{"compound": "C40 tantalum disilicide", "method": "GGA-PBE", "formation energy [eV per atom]": -0.47, "experiment": "formation enthalpy -119.2 kJ/mol (298 K)"}